Calculated properties

With DFT-r2SCAN, we obtain for Fe₄NbZr [F-43m, #216] a total magnetic moment per atom of 1.16 Bohr magnetons per atom.
With r2SCAN+rVV10, we obtain for the (11-20) surface of Co3Cu4 [R3m] (6.2 Å film) a total magnetic moment per atom of 0.82 Bohr magnetons per atom.
Calculations on Pd₂Cr₃V₃ [R32, #155] with DFT-PBEsol yield a total magnetic moment per atom of 0.24 Bohr magnetons per atom.
Calculations on the (10-10) face of CoRh₂ [P-3m1, #164] (6.8-Å-thick slab) with DFT-HSE06 yield a total magnetic moment per atom of 1.57 Bohr magnetons per atom.
Calculations on the (10-10) face of CoWGe [P-62m, #189] (20.7-Å-thick slab) with DFT-r2SCAN yield a total magnetic moment per atom of 0.52 Bohr magnetons per atom.
With HSE12s, we obtain for MnGa12 [Im-3] a total magnetic moment per atom of 0.26 Bohr magnetons per atom.
Calculations on the (11-20) face of dhcp iron monohydride (5.2-Å-thick slab) with DFT-HSE06 yield a total magnetic moment per atom of 1.46 Bohr magnetons per atom.
With DFT-PBEsol, we obtain for the (001) face of CoI₂O₆ [P2₁, #4] (9.3-Å-thick slab) a total magnetic moment per atom of 0.33 Bohr magnetons per atom.
With mBEEF, we obtain for the (110) surface of Ti2CrIr [Fm-3m] (8.6 Å film) a total magnetic moment per atom of 0.54 Bohr magnetons per atom.
With DFT-r2SCAN, we obtain for CuPd4O8 [R3m] a total magnetic moment per atom of 0.03 Bohr magnetons per atom.
Calculations on GeTiSe₃ [R-3, #148] with rVV10 yield a total magnetic moment per atom of 0.05 Bohr magnetons per atom.
Calculations on a thin film exposing the (11-20) face of FePtO₂ (~8 Å thick, indexed on the ordered crystal's axes, outermost Fe replaced by Ni) with DFT-r2SCAN (remark: doubtful: the cells may be in different spin or electronic states, so their differences needn't come from the stated change) yield a total magnetic moment per atom of 0.81 Bohr magnetons per atom.